First-principles data

Sn₅Rh₃Ho₂ [Cmc2₁, orthorhombic]; r2SCAN; average Bader volume per Ho atom: 16.7 Å3; average Bader volume per Rh atom: 21.8 Å3; average Bader volume per Sn atom: 21.9 Å3
Ga₂Pt₄U₃ [C2/m, monoclinic]; r2SCAN; average Bader volume per U atom: 19.2 Å3; average Bader volume per Pt atom: 22.3 Å3; average Bader volume per Ga atom: 14.0 Å3
TaAmK₅P₄ [Cc, monoclinic]; r²SCAN+rVV10; average Bader volume per K atom: 22.8 Å3; average Bader volume per Am atom: 26.7 Å3; average Bader volume per Ta atom: 16.4 Å3; average Bader volume per P atom: 40.8 Å3
PtPd₃ [Cmmm, orthorhombic]; r2SCAN; average Bader volume per Pd atom: 14.5 Å3; average Bader volume per Pt atom: 16.6 Å3
Ti₄CaO₉ [P4/n, tetragonal]; r2SCAN; average Bader volume per Ca atom: 11.4 Å3; average Bader volume per Ti atom: 7.8 Å3; average Bader volume per O atom: 14.2 Å3
Ga₄Rh₂RuLa [R3̄m, rhombohedral]; r2SCAN; average Bader volume per La atom: 23.5 Å3; average Bader volume per Ru atom: 16.1 Å3; average Bader volume per Rh atom: 20.1 Å3; average Bader volume per Ga atom: 14.6 Å3
Bi₂LaO₄At [P4/mmm, tetragonal]; r2SCAN; average Bader volume per La atom: 17.7 Å3; average Bader volume per Bi atom: 21.2 Å3; average Bader volume per O atom: 14.2 Å3; average Bader volume per At atom: 44.1 Å3
TiHfB₄ [Immm, orthorhombic]; r2SCAN; average Bader volume per Hf atom: 11.1 Å3; average Bader volume per Ti atom: 8.8 Å3; average Bader volume per B atom: 8.9 Å3